{"formula": "WMoSe6", "sg": "P3m1", "xc": "PET-OMAD-S (machine-learned potential)", "remark": "without LO-TO splitting", "highest Γ-point phonon frequency [cm⁻¹]": 303}
{"formula": "Ag2MnSeO6", "sg": "R3", "xc": "hybrid DFT (HSE06)", "calculated energy band gap [eV]": 2.00}
{"formula": "Bi7SbSe12", "sg": "Pm", "xc": "r2SCAN+rVV10", "remark": "doubtful: it includes the strain energy of another functional's geometry", "E_form [eV atom⁻¹]": -0.40}
{"formula": "SnSi5N8", "sg": "Pm", "case": "+6.75% shear strain between [010] and [001]", "xc": "DFT (r2SCAN)", "mh* (harmonic average over directions) [mₑ]": 1.212, "median optical excitation energy [eV]": 9.867, "E_strain [meV atom⁻¹]": 14.65, "tangential stress [GPa]": 6.133}
{"formula": "Ta2SrSb2O11", "sg": "Cm", "xc": "DFT-PBEsol", "E_form [eV atom⁻¹]": -2.21}
{"formula": "In5IrFe4", "sg": "P4/mmm", "xc": "SevenNet-l3i5 (machine-learned potential)", "remark": "doubtful: it relaxed to a cell whose proportions differ from the given one's by over 8%", "elastic stiffness coefficient c44 [GPa]": 51.98, "νH": 0.426}
{"formula": "Ag7AuCd2Sb", "sg": "Cm", "xc": "DFT (r2SCAN)", "E_form [eV atom⁻¹]": -0.03}
{"formula": "NiCoRu2Sr4Si4", "sg": "Aem2", "xc": "hybrid DFT (HSE06)", "calculated energy band gap [eV]": 0.00}